Calculated properties

compound	system	method	remark	quadrupole coupling C_Q of ⁶⁷Zn [MHz]	field-gradient asymmetry η
amorphous InGaZnO4 quenched at 3 K/ps	Zn atom (bonded to 4 O; to 5 O without the defect; 3.81 Å from the defect) at an O vacancy holding one H (charge -1; as H on metal; the missing O was bonded to 2 In, 1 Ga and 1 Zn; nearest metals In at 1.3 Å, In at 2.1 Å, Ga at 2.3 Å, Zn at 2.7 Å and Ga at 3.4 Å)	r²SCAN	such values missed their lab check; a learned potential made the glass; metals trap two of the electrons, and in HSE06 such forms are almost never as stable as charge +1	-23.4	0.63